Calculated properties

The vacancy-P pair (Va_Zr–P_Si) in zirconium silicate (I4₁/amd, No. 141) (charge -1, C1 symmetry) was studied in r2SCAN, where its average distance between the defect P atom and 2 neighboring O atoms equals 1.506 Å, its length of the defect's O-O bond equals 1.484 Å and its total spin moment m_spin equals 0 Bohr magnetons.